HSE06 on r2SCAN geometries run on In-Ga-Zn oxide (amorphous, 2:3:1 metal atomic ratio), O atom (bonded to 2 In, 1 Ga and 1 Zn at 1.93 to 2.21 Å), defect-free, melt-quenched sample 3 (remark: such values missed their lab check; a learned potential made the glass) finished: oxygen-17 quadrupolar coupling C_Q = 2.48 MHz